Calculations on a neutral Na vacancy in Na2FBr (R-3m) (52-atom cell, from the pure elements) with r2SCAN yield a formation energy of 3.78 eV. Calculations on a neutral arsenic-on-gallium antisite (As_{Ga}) in trigonal GaAl₂PAs₂ (P3m1) (24-atom cell, μi = μi(pure element)) with MACE-MPA-0 (machine-learned potential) yield a formation energy of 1.59 eV. Calculations on a neutral tantalum vacancy (V_{Ta}) (next to 1 C and 5 N) in monoclinic Ta₃Nb₃C₂N₄ (Cm) (36-atom cell, μi = μi(pure element)) with PET-MAD-S 1.6 (machine-learned potential) yield a formation energy of 2.14 eV. With r2SCAN, we obtain for a neutral S vacancy in CrSBr (Pmmn) (36-atom cell, from the pure elements) (remark: doubtful: it includes the strain energy of another functional's geometry) a formation energy of 2.91 eV.